Computed values

Compound & Space group & System & Theory & Remark & Substitution energy E_sub [eV] \\
\hline
Y5Zr3N8 & R-3m & Ta_Zr defect, 1 in 6 & PET-OMat-S (machine-learned potential) & - & 1.6 \\
CsRb3Cu2P2 & Pm & K substituting for Cs, 1 in 4 & DFT (LDA) & doubtful: it includes the strain energy of another functional's geometry & 0.0 \\